DFT results

compound, case, theory, remark, result
a free-standing (100) film of 4 cation layers cut from polar orthorhombic (Pca21) Hf0.5Zr0.5O2, "polar axis c, Hf and Zr in alternate planes, with 2 × (O replaced by 2 F) on each face per 26 Å² cell", r2SCAN+rVV10, not checked against measurements, effective coordination number in cation layer 1 (counted from the polarization's positive face) 6.6; effective coordination number in cation layer 2 (counted from the polarization's positive face) 6.9; effective coordination number in cation layer 3 (counted from the polarization's positive face) 6.8; effective coordination number in cation layer 4 (counted from the polarization's positive face) 6.5
CH3C(O)2CHC(CH3)O(ad) → acac(ad) + O(ad) on iridium (211), acac: acetylacetonate, r2SCAN+rVV10//rev-vdW-DF2, the same calculation in rev-vdW-DF2 missed its lab check, activation barrier from the adsorbed reactant 0.26 eV